According to RPBE//rev-vdW-DF2, the reaction Sc(acac)* + H* → Sc* + Hacac* on Sc/Si-terminated ScSi(010) (axes c < a < b) (Hacac: acetylacetone (enol), acac: acetylacetonate) (remark: the program warned about an electronic state; the saddle is only one stage's, and another may be higher; DFT didn't follow the whole path) has an activation barrier from the separately adsorbed reactants of 3.69 eV.

According to r²SCAN-D4//ωB97X-D3(BJ), the reactant complex of the gas-phase reaction CoCp(CO) + HOSiH2OSiH2OH → CoH(OSiH2OSiH2OH)Cp(CO) (triplet; second reactant: a molecular model of a pair of neighbouring silanols; surface modeled: silica) (remark: not checked against measurements) has an enthalpy at 298 K relative to the separated reactants of -49.8 kJ/mol.

According to r²SCAN+rVV10, a Si dangling bond (backed by two O and one Si) near the interface of SiO2 on Si0.75Ge0.25(110) strained to Si (1.4 Å into the amorphous SiO2 from interface 1, total charge 0, reaction: Si• + H2 → Si-H + H) (remark: one path at one site in one model; the released atom ends up bonded, not free; the same calculation in HSE06 missed its lab check) has a forward barrier of 0.85 eV, a reverse barrier of 0.83 eV and a reaction energy (final less initial state) of 0.02 eV.

According to r²SCAN+rVV10, the reaction GeH3(g) + H* → GeH4(g) (abstraction by a radical) at a surface Ge atom on hydrogen-terminated Ge(111) surface (1.25 nm² supercell) has a zero-point correction to the activation barrier (from the adsorbed state) of -0.04 eV, a zero-point correction to the transition-state energy (relative to the separated reactants) of -0.01 eV, a zero-point correction to the adsorption energy before reaction of 0.03 eV and a zero-point correction to the reaction energy (from the separated reactants to the separated products) of 0.06 eV.